Formula & Case & Functional & Remark & Result \\
\hline
bare Si(001)-(2×1) surface, biaxial strain −3.0% & reaction SiH2Cl2(g) → SiH2Cl* + Cl* (dissociative adsorption; the two halves go to the two atoms of one dimer) at whichever two nearby dimer atoms give the lowest path (bare Si and bare Si), in-plane supercell area 2.22 nm² & RPBE//r²SCAN+rVV10 & r2SCAN+rVV10 missed its lab check on barriers & activation energy from the adsorbed state 0.15 eV; transition state energy with respect to the isolated reactants 0.26 eV; activation energy of the reverse reaction 1.69 eV; max(Ej − Ei) over all states i and later states j of the reaction path 0.26 eV \\
clean (001) surface of C54-TiSi2 & reaction SiMe3(NMe2) → SiMe3* + NMe2* (with further changes of bonds; SiMe3(NMe2) = (dimethylamino)trimethylsilane), in-plane cell area 1.57 nm² & r²SCAN+rVV10 & this method missed its lab check on barriers; includes a rearrangement of the surface; the slab has a lower form & activation barrier from the adsorbed state 1.10 eV \\
amorphous SiO2 with a free OH density of 1.4 nm⁻² & etch step (*O)3Si(OH) + HF(g) + HF(g) → (*O)2SiF(OH) + *OH + HF(g) (HF breaking the Si-O back bond, with a second HF as the proton's relay), reaction site: Si, initial bonds to O: 1.62, 1.64, 1.64 and 1.66 Å, bond broken: 1.66 Å, cell area: 1.45 nm² & RPBE//r²SCAN+rVV10 & r2SCAN+rVV10 missed its lab check on barriers; a higher saddle may lie on the way; one patch of a glass that a learned potential made; one site of one small amorphous model; other bonds change too; the surface is metastable, as it has a lower form & activation energy from the adsorbed state 1.36 eV; barrier height relative to the separated reactants 0.92 eV; E(TS) − E(adsorbed products) 2.83 eV \\
4H-polytype SiC, (000-1) surface with bilayer steps, remaining dangling bonds terminated by H & reaction SiHCl3(g) → SiHCl2* + Cl* (dissociative adsorption; SiHCl2 goes to the C atom and Cl to the Si atom) at an atom of a step's edge and a top atom bonded to it (bare Si and bare C), in-plane supercell area 2.62 nm² & r²SCAN+rVV10 & this method missed its lab check on barriers & activation energy from the adsorbed state 0.01 eV; transition state energy with respect to the isolated reactants -0.46 eV; activation energy of the reverse reaction 2.92 eV; max(Ej − Ei) over all states i and later states j of the reaction path 0.01 eV \\
AlN(0001) with every outermost Al atom capped, 75% by NH2 and 25% by NH3 & reaction N-H* + Hf(MeCp)2Me(OMe) → N-Hf(MeCp)2Me* + MeOH (with that N pulled off the surface, so that the unit has no bond to the surface; Hf(MeCp)2Me(OMe) = methoxo(methyl)bis(methylcyclopentadienyl)hafnium), in-plane cell area 1.00 nm² & optB88-vdW//r²SCAN+rVV10 & r2SCAN+rVV10 missed its lab check on barriers; a higher saddle may lie on the way; the polar slab has an unscreened field & activation barrier from the adsorbed state 2.33 eV; TS energy relative to separated reactants 1.28 eV \\
hydroxyl-covered β-Ga2O3(010) surface bearing 5.8 terminal and 5.8 bridging OH groups nm⁻² & reaction O-H* + InCp → O-In* + CpH (first ligand exchange), in-plane supercell area 1.37 nm² & HSE06-D3(BJ)//r²SCAN+rVV10 & r2SCAN+rVV10 missed its lab check on barriers & activation energy from the adsorbed state 0.67 eV; transition state energy with respect to the isolated reactants -0.05 eV; reverse activation barrier measured from the adsorbed final state 0.91 eV; max(Ej − Ei) over all states i and later states j of the reaction path, including the desorbed state 0.67 eV \\
clean molybdenum (110) surface & reaction MoF6 → MoF4* + F* + F* (in which further bonds part too), in-plane cell area 1.12 nm² & optB88-vdW//r²SCAN+rVV10 & r2SCAN+rVV10 missed its lab check on barriers & activation barrier from the adsorbed state 0.05 eV; TS energy relative to separated reactants -2.74 eV \\
F-terminated α-Al2O3(0001) (15.3 F/nm²) & ligand transfer F* + HCl → Cl* + HF, which hands Cl to a top Al atom (originally bonded to 3 O and 3 F), 1.37 nm² slab cell & ωB97M-V//r²SCAN+rVV10 & r2SCAN+rVV10 missed its lab check on barriers; a lower path may exist & activation energy from the adsorbed state 3.36 eV; TS energy relative to separated reactants 3.22 eV; reverse reaction barrier with the products still adsorbed 2.28 eV; largest cumulative energy rise from any state to a later one on the reaction and desorption pathway 3.36 eV \\
amorphous InGaZnO4 with 6.9 OH per nm² & reaction O-In(NMe2)2* + H2O → O-In(NMe2)(OH)* + HNMe2 (co-reactant's ligand exchange; following O-H* + In(NMe2)3 → O-In(NMe2)2* + HNMe2; the grafted In is bonded to one O and one OH of the surface), 1.16 nm² cell & RPBE//r²SCAN+rVV10 & r2SCAN+rVV10 missed its lab check on barriers; a barrierless path may exist; one patch of a glass that a learned potential made & activation energy from the adsorbed state 0.18 eV; transition state energy with respect to the isolated reactants -0.10 eV; reverse activation barrier measured from the adsorbed final state 0.91 eV; max(Ej − Ei) over all states i and later states j of the reaction path, including the desorbed state 0.67 eV \\
adsorbate-free W(110) & reaction EtSH → SEt* + H* (dissociative adsorption), in-plane supercell area 1.13 nm² & RPBE//r²SCAN+rVV10 & r2SCAN+rVV10 missed its lab check on barriers & activation energy from the adsorbed state 0.25 eV; transition state energy with respect to the isolated reactants -0.64 eV; activation energy of the reverse reaction 1.75 eV \\
otherwise clean InP(001)-2×4 with mixed dimers & reaction AsH3(g) + CH3* → AsH2* + CH4(g) (exchange with a surface group; the molecule's H atom bonds to the surface group's C atom, and the rest of the molecule stays on the surface) at a surface In atom, a neighbouring P bears H, 2.77 nm² cell & r²SCAN+rVV10 & not checked against measurements & activation energy from the adsorbed state 1.23 eV; transition state energy with respect to the isolated reactants 0.95 eV; reverse activation barrier measured from the adsorbed final state 2.16 eV; max(Ej − Ei) over all states i and later states j of the reaction path, including the desorbed state 1.23 eV \\
non-crystalline HfO2 with 6.7 surface OH groups per square nanometer & reaction O-H* + Hf(NEtMe)4 → O-Hf(NEtMe)3* + HNEtMe (Hf(NEtMe)4 = tetrakis(ethylmethylamido)hafnium) at a full inhibitor layer of (dimethylamino)trimethylsilane (bound by SiMe3(NMe2) + H* → SiC3H9* + C2H7N; 2.5 per nm²), less one molecule per cell,, in-plane cell area 1.19 nm² & optB88-vdW//r²SCAN+rVV10 & not checked against measurements; crowded by its periodic images; one patch of a glass that a learned potential made; the top may be a constrained point on the way into the layer & activation barrier from the adsorbed state 0.81 eV \\
TiN(111) + 1 ML O (next-layer N sites) + 1/3 ML H (on O) & reaction OH* + aniline → NHPh* + H2O, in-plane cell area 0.93 nm² & RPBE//r²SCAN+rVV10 & r2SCAN+rVV10 missed its lab check on barriers & activation barrier from the adsorbed state 3.52 eV; TS energy relative to separated reactants 3.49 eV \\
clean (111) surface of copper & etch step CCl4(g) → CCl3 (on 3 Cu) + Cl (on 3 Cu), where the CCl3 is held only through its Cl, with no bond from its C to the surface (CCl4 breaking its C-Cl bond), 0.88 nm² slab cell & RPBE//r²SCAN+rVV10 & not checked against measurements & activation energy from the adsorbed state 0.17 eV; TS energy relative to separated reactants 0.77 eV; largest cumulative energy rise between any state and a later one on the reaction pathway 0.77 eV \\
GaN(10-10) clean surface & reaction MoO2Cl2 → MoO2Cl* + Cl* (dissociative adsorption), in-plane supercell area 0.99 nm² & r²SCAN+rVV10 & this method missed its lab check on barriers; a higher saddle may lie on the way; the saddle covers only a later part of the step; the saddle may be that of another motion & Ea from the start of the path 0.50 eV; transition state energy with respect to the isolated reactants -3.10 eV; activation energy of the reverse reaction 0.44 eV \\
(2×1) Ge(100) with Cl on every dimer atom, one each & etch step H(g) → H (on its neighbour Ge), with the surface's Ge-Ge parted (the first reaction of H• near the Ge-Ge back bond of (*Ge)2(*GeCl)GeCl), 1.28 nm² slab cell & HSE06-D3(BJ)//r²SCAN+rVV10 & this method missed its lab check on barriers; a lower path may exist; another bond may react more easily; semilocal DFT tends to lower or remove radicals' barriers; the saddle may be that of another motion & activation energy from the adsorbed state 0.02 eV; TS energy relative to separated reactants 0.00 eV; activation energy of the reverse reaction 0.98 eV; largest cumulative energy rise between any state and a later one on the reaction pathway 0.02 eV \\
amorphous Si2N2O surface terminated with 1.7 NH2, 3.4 OH and 3.4 NH groups per nm² & reaction O-H* + SiH3Me → O-SiH2Me* + H2 (SiH3Me = methylsilane), in-plane cell area 1.18 nm² & rev-vdW-DF2//r²SCAN+rVV10 & r2SCAN+rVV10 missed its lab check on barriers; its edge-sharing tetrahedra may be unusually reactive; one patch of a glass that a learned potential made; the slab has a lower form & activation barrier from the adsorbed state 1.33 eV; TS energy relative to separated reactants 0.98 eV \\
Si(001)-(2×1) with H on the surrounding sites and one subsurface Sn atom right under the reaction site & reaction Si2H6(g) → SiH3* + SiH3* (dissociative adsorption) at the two atoms of one dimer (bare Si and bare Si), in-plane supercell area 2.36 nm² & rev-vdW-DF2//r²SCAN+rVV10 & r2SCAN+rVV10 missed its lab check on barriers & activation energy from the adsorbed state 0.59 eV; transition state energy with respect to the isolated reactants 0.14 eV; activation energy of the reverse reaction 2.55 eV; max(Ej − Ei) over all states i and later states j of the reaction path 0.59 eV \\
β-Si3N4(0001) surface with 6.0 NH2 groups and 6.0 NH groups per nm² & etch step (*N)2(*NH)SiBr + HF(g) → (*N)2SiBrF···*NH2 (HF adding across the Si-N back bond (to *NH)), A_cell = 1.50 nm² & rev-vdW-DF2//r²SCAN+rVV10 & r2SCAN+rVV10 missed its lab check on barriers; a higher saddle may lie on the way & activation energy from the adsorbed state 1.39 eV; barrier height relative to the separated reactants 0.73 eV \\
amorphous MoO3 with 4.1 OH/nm² (model of the native oxide on Mo) & reaction O-H* + MoOF4 → O-MoOF3* + HF, in-plane cell area 1.46 nm² & rev-vdW-DF2//r²SCAN+rVV10 & r2SCAN+rVV10 missed its lab check on barriers; a lower path may exist; from a constrained structure, not a true saddle; one patch of a glass that a learned potential made & activation barrier from the adsorbed state 0.62 eV; TS energy relative to separated reactants -0.22 eV \\
Nb(110) with 0.8 F per nm² on its terrace & etch step *NbO + *F → NbOF(g) (the Nb is an adatom, and takes F from the terrace), 1.23 nm² cell & r²SCAN+rVV10 & not checked against measurements & energy barrier 0.81 eV; reverse reaction barrier with the products still adsorbed 0.54 eV \\
chlorine-covered Si(001) with a (2×1) reconstruction & reaction GeCl2(g) + Cl* → GeCl3* (insertion in a surface bond) at a surface Ge atom next to Si, A_cell = 2.36 nm² & RPBE//r²SCAN+rVV10 & not checked against measurements & activation energy from the adsorbed state 1.11 eV; ETS relative to the separated reactants 1.26 eV; activation barrier for the reverse reaction 0.61 eV; overall barrier Eb (biggest climb from any state to a downstream state in the energy diagram) 1.26 eV \\
bare Si(001)-(2×1) surface, biaxial strain −1.5% & reaction Al (second layer) + Si (top layer) → Al (top layer) + Si (second layer) (direct exchange between the top two layers; the two bonded atoms swap places directly, with no adatom or vacancy to help), in-plane supercell area 2.29 nm² & RPBE//r²SCAN+rVV10 & not checked against measurements; the reference surface relaxed to a lower form & activation energy Ea 1.07 eV; activation energy of the reverse reaction 1.45 eV \\
amorphous Ta2O5 with 4.7 OH per nm² & reaction Ru(dmbd)(CO)3 → Ru(dmbd)(CO)2* + CO (Ru(dmbd)(CO)3 = tricarbonyl(2,3-dimethylbutadiene)ruthenium), 1.27 nm² cell & r²SCAN+rVV10 & this method missed its lab check on barriers; one patch of a glass that a learned potential made; other bonds change too; the slab has a lower form & activation barrier from the adsorbed state 1.77 eV; TS energy relative to separated reactants 0.61 eV \\
hydrogenated amorphous silicon carbonitride (a-SiCN:H, 39 at.% H, Si36N22C28H54 cell) & reaction Si-H + HF → Si-F + H2 of one molecule with one Si-H bond, at the bond with the lowest-energy activated complex found & PBE0-D3(BJ) on r²SCAN+rVV10 geometries & barely checked against measurements; the glass is a bond-switching model; probably about 0.2 eV too low, to judge by coupled cluster on molecules & Ea (from the molecule's lowest state next to the bond) 1.09 eV \\
Br-covered Au(111) (0.9 Br atoms per nm² on the terrace) & etch step *Au + *Br → AuBr(g) (the Au is an adatom, and takes Br from the terrace), 1.16 nm² slab cell & rev-vdW-DF2//r²SCAN+rVV10 & not checked against measurements; a higher saddle may lie on the way; another form of the site takes a further ligand with no barrier; the saddle may be that of another motion & energy barrier -0.01 eV; reverse reaction barrier with the products still adsorbed 0.24 eV; largest cumulative energy rise from any state to a later one on the reaction and desorption pathway 2.33 eV \\
vitreous Al3O3N & reaction Al-O + H2O → Al-OH + H-O of one molecule with one Al-O bond, one representative 1.79 Å bond, attacked Al coordinated by 2 O and 2 N, leaving O by 3 Al at 89° and 131° to that bond & rev-vdW-DF2 on r²SCAN+rVV10 geometries & barely checked against measurements; a learned potential made the glass; other bonds change too; probably about 0.2 eV too low, to judge by coupled cluster on molecules; the search is unsure in glasses with a metal; includes the molecule's move from another atom, where it may react more easily; the attacked bond doesn't fully break & Ea (from the molecule's lowest state next to the bond) 0.56 eV \\
bare Si(001)-(2×1) surface, biaxial strain −3.0% & reaction In (adatom) + Si (top layer) → In (top layer) + Si (adatom) (an adatom's exchange into the top layer), in-plane supercell area 2.22 nm² & HSE06-D3(BJ)//r²SCAN+rVV10 & not checked against measurements & activation energy Ea 1.90 eV; activation energy of the reverse reaction 0.48 eV; max(Ej − Ei) over all states i and later states j of the reaction path 1.90 eV \\